DFT results

| compound | case | functional | remark | result |
|---|---|---|---|---|
| COH* → OH* + C* on Al-terminated θ-CuAl2(001) | - | optB88-vdW//rev-vdW-DF2 | not checked against measurements | surface reaction energy ΔE, each adsorbate in its own cell -1.66 eV |
| Si(111), with one F on each top Si atom | etch step (*Si)SiF3 + F2(g) → *SiF + SiF4(g) (F2 breaking the last Si-Si back bond; once the site has reacted with 2 F2), 1.15 nm² cell | rev-vdW-DF2//r2SCAN+rVV10 | not checked against measurements; an adsorbed atom starts beneath the surface; other bonds change too; the product probably lies well above its usual form | energy change of reaction, separated reactants to products after desorption -6.76 eV |
| CH3CH2CH2C* → CH3CH2CHC* + H* on the Si-terminated C54-TiSi2(111) surface | - | RPBE//rev-vdW-DF2 | not checked against measurements | surface reaction energy ΔE, each adsorbate in its own cell 0.25 eV |
| reaction Ti(CH3CH(CH3)O)3(NH2)* → Ti(CH3CH(CH3)OH)(CH3CH(CH3)O)2(NH)* on N/Ti-terminated TiN(100) | - | RPBE//rev-vdW-DF2 | this method puts whole depositions too far uphill | surface reaction energy ΔE, each adsorbate in its own cell 1.44 eV |
| the reaction Rh(EtCp)(chd)* + O* → Rh(chd)* + cyclo[C(CH2CH3)(O)CHCHCHCH]* on Rh(211) | chd: 1,3-cyclohexadiene | optB88-vdW//rev-vdW-DF2 | this method puts whole depositions too far uphill | surface reaction energy ΔE, each adsorbate in its own cell -0.68 eV |
| hydrogenated amorphous silicon nitride (SiN:H) with 20% H (modelled as Si44N62H26) | reaction Si-H + H2S → Si-SH + H2 of one molecule with one Si-H bond, at one 1.48 Å bond picked as typical, with the attacked Si bonded to 2 H and 2 N, and the leaving H to 1 Si | PBE0-D3(BJ) on r2SCAN+rVV10 geometries | the same calculation in r2SCAN+rVV10 missed its lab check on reaction energies; the glass is a bond-switching model | reaction energy (relative to the gas-phase molecule and pristine glass, by-product in the gas phase, negative if exothermic) -0.04 eV |
| on Cu(111), the step Cu(P(CH3)3)(a) → Cu(a) + P(CH3)3(a) | - | RPBE//rev-vdW-DF2 | this method puts whole depositions too far uphill | surface reaction energy ΔE, each adsorbate in its own cell 0.54 eV |
| scission of surface-bound Rh(C2H4)(CO)2 into surface-bound Rh(CO)2 and C2H4 on the Al/Rh termination of RhAl(110) | - | r2SCAN+rVV10//rev-vdW-DF2 | this method puts whole depositions too far uphill | surface reaction energy ΔE, each adsorbate in its own cell -0.19 eV |
| Mo(110) (clean surface) | reaction HfCl4 → HfCl3* + Cl* at a full inhibitor layer of pyridine (bound by pyridine → C5H4N* + ½ H2; 4.6 per nm²), less one molecule per cell,, lateral cell area: 1.54 nm² | optB88-vdW//r2SCAN+rVV10 | not checked against measurements; the inhibitors move aside, over an unknown barrier | E(adsorbed products) − E(separated reactants) -0.96 eV |
| dissociation of adsorbed N2H4 into 2 adsorbed NH2 on Ru(10-11) | - | RPBE//rev-vdW-DF2 | not checked against measurements | surface reaction energy ΔE, each adsorbate in its own cell -2.00 eV |
| CH3CH(CH)NC(CH3)N* dissociation to CH3CH(C)NC(CH3)N* + H* at the (0001) surface of cobalt | - | r2SCAN+rVV10//rev-vdW-DF2 | not checked against measurements | surface reaction energy ΔE, each adsorbate in its own cell 0.38 eV |
| the reaction SiCl2N(C(CH3)(NCH3))(CH3)* → Me-amd* + SiCl2* on Ni/Si-terminated NiSi(111) | Me-amd: N,N'-dimethylacetamidinate | RPBE//rev-vdW-DF2 | not checked against measurements | surface reaction energy ΔE, each adsorbate in its own cell -0.76 eV |